Calculated properties

At the rVV10 level, Sc₂Pt₄SiGe (Amm2) (remark: doubtful: it includes the strain energy of another functional's geometry) shows an enthalpy of mixing ΔH_mix from the Cmcm end members ScPt₂Si and ScPt₂Ge of 5.047 meV per atom. According to PBEsol, the Nb_Mo defect in La₂MoO₆ (lanthanum molybdenum oxide) (P2₁/c) (1 of 4 replaced) has a net spin magnetic moment per cell of 1 μB and a maximum spin magnetic moment on a single atom of 0.176 μB. According to HSE06+D3(BJ), the Cl_Br defect in YbOBr (P4/nmm) (1 of 8 replaced) (remark: doubtful; 4f levels left out) has a calculated maximum gap around the Fermi energy of 5.565 eV. According to HSE06, the (101) surface of KMnCl3 (P4/mbm) (8.1 Å film) (remark: not the ground state) has an electron affinity (EA) of 2.65 eV. At the BEEF-vdW level, TaCo3 (I4/mmm) (remark: doubtful: it includes the strain energy of another functional's geometry) shows an enthalpy of formation of -0.12 eV per atom. At the r2SCAN level, the (11-20) surface of TiCoSi4 (R-3m) (3.6 Å film) shows a work function φ of 4.60 eV. According to v2-sregTM, CdHg₂S₃ (cadmium mercury sulfide) (Cmc2₁) (remark: doubtful: the gap is so narrow that the bands may be inverted) has a directionally averaged hole effective mass (harmonic mean) of 0.130 m_e. According to PBEsol, the Pb_In defect (site 1 of 3) in La₂RhIn₈ intermetallic (Cmmm) (1 of 24 replaced) has a DOS within ~0.4 eV of EF of 0.403 states/eV per atom. According to PBEsol+DMFT, the Si_Ga defect in Cr₃GaN (chromium gallium nitride) (R-3m) (1 of 7 replaced) has a largest local d moment surviving at long times in the paramagnet of 0.783 μB and a maximum short-time (τ = 0) d-shell moment of 2.164 μB. At the HSE06 level, Se substituting for Cl (3-fold site) in CsBeCl3 (C2/m) (1 in 18) shows a lattice parameter a of 11.70 Å, a lattice parameter b of 9.014 Å, a cell length c of 5.759 Å, a doped-site bond distance d_avg, averaged over the 2 nearest neighbours of 2.253 Å and a per-atom volume change ΔV/V0 of 0.642 %. At the HSE06 level, the (110) surface of MgRh₅Zn₄ intermetallic (P4/mmm) (6.4 Å slab) shows a work function φ of 4.70 eV. At the HSE06 level, the (100) surface of RhNi (I41/amd) (5.4 Å film) (remark: doubtful: it includes the strain energy of another functional's geometry) shows a surface energy γ of 1.25 J/m2. According to r2SCAN, the Sn_Sb defect in Ti₆CSb (R-3) (1 of 4 replaced) has a substitution energy E_sub of 0.44 eV. According to PBEsol, the neutral Vac_Pd defect in LiLuPdGe (lithium lutetium palladium germanide) (F-43m) (32-atom supercell, referenced to the pure elements) has a defect formation enthalpy ΔHf of 1.98 eV. At the HSEsol level, CaH₂PbO₂Br₂ (Cm) shows a calculated energy gap of 4.09 eV. According to vdW-DF2, the (001) surface of Ti5Ni6Al (Immm) (6.0 Å film) (remark: doubtful: it includes the strain energy of another functional's geometry) has a surface energy γ of 1.44 J/m2. At the HSE06 level, a neutral Sn-on-Ge antisite (site 6 of 6) in SnGe3 (R3m) (32-atom cell, Ge-rich) (remark: doubtful: it includes the strain energy of another functional's geometry) shows a defect formation enthalpy ΔHf of 0.17 eV. According to PBEsol, the O_N defect (site 3 of 4) in Hf₂CN (Pmm2) (1 of 8 replaced) has a DOS within ~0.4 eV of EF of 0.204 states/eV per atom. According to PBEsol, Cr3Pd2 (I4/mmm) has a lowest zone-centre optic mode frequency (negative when imaginary) of 98.76 cm-1. At the HSE06 level, the In_Ge defect in Sc₂CoAl₄Ge₂ (scandium cobalt aluminum germanide) (I4/mmm) (1 of 8 replaced) shows a substitution energy E_sub of 1.06 eV. According to PBEsol, Ru₂Co₃ intermetallic (Immm) (remark: without LO-TO splitting) has a highest-frequency Γ mode without LO–TO splitting of 259 cm-1. According to PBEsol, the (0001) surface of RhNi₃ intermetallic (P6₃/mmc) (4.1 Å slab) has a surface energy γ of 2.16 J/m2. At the PBEsol level, the neutral Vac_O defect (next to 1 Hf, 1 Ti and 1 Zr) in Hf₂ZrTiO₈ (hafnium zirconium titanium oxide) (C2/m) (36-atom simulation cell) shows an average outward relaxation of the first-neighbor shell around the defect of 0.071 Å and a largest host-atom relaxation distance of 0.138 Å. At the r2SCAN level, Ga₄Al₄N₇P (Cm) shows a calculated maximum gap around the Fermi energy of 0.298 eV and a calculated highest occupied to lowest unoccupied eigenvalue gap of 0.298 eV. At the HSE06 level, the neutral Ti_Sr defect (site 1 of 2) in Sr₃Ti₂SnO₉ (strontium titanium tin oxide) (P-3m1) (30-atom simulation cell) (remark: doubtful: the cell's symmetry or starting geometry may have kept it from a lower structure) shows a calculated maximum gap around the Fermi energy of 2.545 eV and a calculated highest occupied to lowest unoccupied eigenvalue gap of 0.584 eV. At the PBEsol level, Ni₃Ge₂ (nickel germanide) (R-3m) shows a DOS within ~0.2 eV of EF of 0.582 states/eV per atom. According to LDA, Pb substituting for Ti (14-fold site) in Ti (P6/mmm) (1 in 36) (remark: doubtful: the average over energy may be far from the value at the Fermi level itself, and can even change the other way) has a DOS within ~0.4 eV of EF of 1.213 states/eV per atom. At the HSE06 level, the neutral Vac_Pt defect (site 2 of 5) in Y₂Pt₈P (yttrium platinum phosphide) (Cm) (33-atom supercell, referenced to the pure elements) (remark: doubtful: it includes the strain energy of another functional's geometry) shows a defect formation enthalpy ΔHf of 2.12 eV. According to r2SCAN, Se substituting for Br in Rb2CuAuCl2Br4 (I4/mmm) (1 in 12) has a lattice parameter a of 7.488 Å, a cell length c of 10.72 Å, a doped-site bond distance d_avg, averaged over the 2 nearest neighbours of 2.493 Å and a per-atom volume change ΔV/V0 of -0.074 %. At the HSE06 level, a (0001) film of Ca2Mg4Zn (about 15 Å thick (on the ordered crystal's own axes)) shows a work function φ of 3.82 eV. According to r2SCAN, a (11-20) film of Ca2LaAg2Ge2 (about 11 Å thick (on the ordered crystal's own axes)) has a DOS within ~0.2 eV of EF of 0.453 states/eV per atom. According to HSE06, Pd substituting for Rh in AgRhF4 (Cmmm) (12.5% Pd) has a calculated highest occupied to lowest unoccupied eigenvalue gap of 1.148 eV, a net spin magnetic moment per cell of 1 μB and a maximum spin magnetic moment on a single atom of 0.778 μB.